First-principles data

Compound & Symmetry & Method & net spin moment [μ_B/atom] \\
\hline
Mg3BN3 & P-6m2 & r2SCANh & 0.0 \\
Cs4RaU3O12 & Im-3 & r2SCAN & 0.0 \\
Hf2Ni7Si5 & I4/mmm & r2SCAN & 0.0 \\
TiP2Se3S3 & R3 & r2SCAN & 0.0 \\